With r²SCAN, we obtain for La2NiPdGe2 in #187 a Fermi-level density of states of 1.05 per eV per atom.